* cubic Ca3NF3 (Pm-3m, no. 221): r2SCAN+D3(BJ) formation energy -3.1 eV/atom
* tetragonal Rb2MgGeTe4 (I-42m, no. 121): SCAN (remark: doubtful: it includes the strain energy of another functional's geometry) formation energy -0.8 eV/atom
* SrMgAl4 (P6/mmm): DFT-HSE06 formation energy -0.2 eV/atom
* rhombohedral ordered Ga0.2Al0.8P0.4As0.6 (R3m, no. 160): DFT-r2SCAN formation energy -0.6 eV/atom